B2 PdCu (Pm-3m, cubic), substitutional antimony on the palladium site, 1 out of 16
functional: r2SCAN+SOC
remark: doubtful
DOS near E_F (about ±0.4 eV): 0.473 states/eV per atom

monoclinic Pd3Ag2Al (C2/m, monoclinic), neutral silver vacancy defect (site 3 of 3), cell size N_atoms = 36
functional: DFT-PBEsol
DOS near E_F (about ±0.4 eV): 0.274 states/eV per atom

trigonal Mo2Zn9Al3 (P-3m1, trigonal)
functional: DFT (LDA)
DOS near E_F (about ±0.4 eV): 0.274 states/eV per atom

monoclinic CaSc2Zn9 (C2/m, monoclinic)
functional: DFT-r2SCAN
DOS near E_F (about ±0.4 eV): 0.525 states/eV per atom

orthorhombic Hf2Zr2Al3 (Cmmm, orthorhombic)
functional: optB86b-vdW
DOS near E_F (about ±0.4 eV): 0.577 states/eV per atom

Mn2Co3Ga (P-3m1), neutral Co-on-Ga antisite, 36-atom cell
functional: SOGGA
DOS near E_F (about ±0.4 eV): 0.784 states/eV per atom
spin polarisation in the vicinity of the Fermi level: 45.29 %
net spin magnetic moment per cell: 53.04 Bohr magnetons
maximum atom-resolved spin moment: 2.692 Bohr magnetons

rhombohedral Ta3MoS7Se (R3m, rhombohedral)
functional: HSE06+D3(BJ)
DOS near E_F (about ±0.4 eV): 0.436 states/eV per atom

tetragonal Ca2ZrPt3Ge4 (P-4m2, tetragonal), neutral platinum vacancy defect (5-fold site), cell size N_atoms = 30
functional: DFT-PBEsol
DOS near E_F (about ±0.4 eV): 0.459 states/eV per atom